| formula | symmetry | system | functional | remark | result |
|---|---|---|---|---|---|
| Zr3AlN (zirconium aluminum nitride) | Cmcm, No. 63 | point defect Ti_Zr (14-fold site), 1 out of 18 | r²SCAN | - | substitution energy 0.40 eV |
| Heusler HfNi2Al | Fm-3m, No. 225 | (110) slab, thickness t = 10.6 Å | TM | - | density of states within about 0.2 eV of the Fermi energy 0.615 states/eV per atom |
| ZrVSnSe6 (zirconium vanadium tin selenide) | Cm, No. 8 | isolated sheet, thickness 1 layer | r²SCAN+D3(BJ) | - | heat of formation -0.80 eV atom⁻¹ |
| Zn4Si3GeO12 | P-1 | - | PBEsol | - | D_calc 5.910 g/cm^3; mean nearest-neighbour distance 1.840 Å; lattice parameter along the a axis 4.870 Å; lattice parameter b 4.962 Å; unit-cell parameter c 7.098 Å; average distance between Ge and its 6 nearest neighbours 1.898 Å |
| Al2 Cd1 Cu4 Te8 Zn1 | Amm2, No. 38 | - | r²SCAN | - | heat of formation -0.36 eV atom⁻¹ |
| CoNiW2P4 (cobalt nickel tungsten phosphide) | P-3m1, No. 164 | neutral point defect Ni_Co, 32-site supercell | r²SCAN | - | avg. 1NN radial relaxation around the defect (+ outward, − inward) 0.030 Å; maximum atomic displacement in the host lattice 0.031 Å |
| Mg2Ir5CoB2 (magnesium iridium cobalt boride) | P4/mbm, No. 127 | neutral point defect H_i, 40-atom cell, chemical potentials of the pure elements | MACE-MPA-0 (machine-learned potential) | - | formation energy E_f 0.16 eV |
| intermetallic Mo2Ru3Ni | P-6m2, No. 187 | (11-20) slab, thickness t = 8.2 Å | PBEsol | - | density of states within about 0.2 eV of the Fermi energy 1.162 states/eV per atom; electron spin polarization in an energy window around EF -6.95 %; maximum site-projected spin moment 0.319 μ_B |
| intermetallic Pd6Ag2Cu3 | R-3m, No. 166 | point defect Cd_Pd (next to 3 Ag and 9 Pd), Cd doping level: 16.7% | r²SCAN | - | density of states within about 0.4 eV of the Fermi energy 0.531 states/eV per atom |
| Co3In2O8 (cobalt indium oxide) | C2/m, No. 12 | (110) slab, thickness t = 14.8 Å | PBEsol | - | work function 5.31 eV |
| V3Al | Pm-3n | As substituting for Al, 1 in 8 | r²SCAN | - | lattice parameter along the a axis 4.775 Å; mean dopant-site bond length (CN = 12) 2.646 Å; change in cell volume per atom -0.704 % |
| LaCu2P2 (lanthanum copper phosphide) | I4/mmm, No. 139 | (100) slab, thickness t = 7.7 Å | HSE06 | - | theoretical band gap 0.00 eV |
| Rh2Al5 | P63/mmc | Ag substituting for Rh (9-fold site), 1 in 8 | SevenNet-l3i5 (machine-learned potential) | - | substitution energy 2.84 eV |
| Bi6 S2 Se4 Te3 | P-1, No. 2 | - | vdW-DF-C09 | - | me* 0.15 m₀ |
| Ge1 Hf1 Si2 Ti2 Zr3 | Amm2, No. 38 | - | PET-MAD-S 1.6 (machine-learned potential) | - | Voigt–Reuss–Hill shear modulus 66.40 GPa; Young's modulus (Voigt–Reuss–Hill average) 167.7 GPa; max. Γ phonon freq. (computed cell) 323.8 cm^-1; enthalpy of mixing ΔH_mix from the P-62m end members Zr3Ti3GeSi2 and Zr3Hf3GeSi2 3.206 meV per atom; isotropic Poisson ratio (VRH) 0.262; polycrystalline longitudinal sound velocity 5.528 km s⁻¹ |
| chromium gallium carbide MAX phase | - | point defect Ca_Cr, 1 out of 16 | r²SCAN | doubtful | lattice parameter along the a axis 2.931 Å; unit-cell parameter c 12.75 Å; mean dopant-site bond length (CN = 3) 2.314 Å; change in cell volume per atom 9.017 % |